When tetragonal RhCoAl$_{2}$ (space group P4/mmm, No. 123) ([100] axis strained uniaxially by +0.75%) is calculated with MACE-MPA-0 (machine-learned potential), the min. optical phonon freq. at Γ (imag. as negative) is 161.9 cm⁻¹. We ran DFT-PBEsol on orthorhombic ordered Sn$_{0.2}$Si$_{0.8}$C (space group Imm2, No. 44) ((001) biaxial strain, ε = -1%) and found that its min. optical phonon freq. at Γ (imag. as negative) is 147.0 cm⁻¹. When Al2PAs (space group R3m) is calculated with PET-OMat-S (machine-learned potential), the min. optical phonon freq. at Γ (imag. as negative) is 61.15 cm⁻¹. We ran DFT-PBEsol on cubic CaPd$_{2}$ (space group Fd$\bar{3}$m, No. 227) (lattice parameters set to BaPd$_{2}$ values) and found that its min. optical phonon freq. at Γ (imag. as negative) is 69.61 cm⁻¹. When tetragonal WPt (space group P4/mmm, No. 123) ([110] axis strained uniaxially by -4.5%) is calculated with PET-OMat-S (machine-learned potential), the min. optical phonon freq. at Γ (imag. as negative) is 80.13 cm⁻¹. When Pb2SnS3 (space group P-3m1) (at 2 GPa) is calculated with PET-OMAD-S (machine-learned potential), the min. optical phonon freq. at Γ (imag. as negative) is 49.73 cm⁻¹. When tetragonal YSc$_{2}$N$_{3}$ (space group I4/mmm, No. 139) ((001) biaxial strain, ε = +1.6%) is calculated with PET-OMat-S (machine-learned potential), the min. optical phonon freq. at Γ (imag. as negative) is 70.16 cm⁻¹. We ran PET-OMat-S (machine-learned potential) on orthorhombic HMnO$_{2}$ (space group Cmcm, No. 63) and found that its min. optical phonon freq. at Γ (imag. as negative) is -1292 cm⁻¹.